- Ta<sub>6</sub>V<sub>2</sub>Au (space group Immm): PET-OMAD-S (machine-learned potential) incompressibility 191 GPa
- LaMg<sub>2</sub>Si<sub>2</sub> (space group P-3m1): BEEF-vdW incompressibility 56 GPa
- LuGe (space group Cmcm): HISS incompressibility 91 GPa
- PbSnO<sub>3</sub> (space group R-3), in the unit cell of CaSnO<sub>3</sub>: AM05 incompressibility 66 GPa
- CdZr3N (space group Cmcm): r2SCAN incompressibility 130 GPa
- Zr<sub>4</sub>Se<sub>3</sub>S (space group C2): GFN1-xTB (tight binding) incompressibility 57 GPa
- Mg<sub>4</sub>SSe<sub>2</sub>Te (space group Ama2): PET-OMat-S (machine-learned potential) incompressibility 44 GPa
- Mg<sub>2</sub>Pt<sub>2</sub>Si<sub>3</sub> (space group C2/m): PET-OMat-S (machine-learned potential) incompressibility 118 GPa
- CdZn<sub>3</sub>S<sub>3</sub>Se (space group Pmm2): PET-OMAD-S (machine-learned potential) incompressibility 68 GPa
- In3Ga3Sb2As4 (space group P3m1): PBEsol incompressibility 53 GPa
- WRh<sub>3</sub> (space group I4/mmm): r2SCAN incompressibility 309 GPa
- TaNbWMo (space group F-43m): HISS incompressibility 258 GPa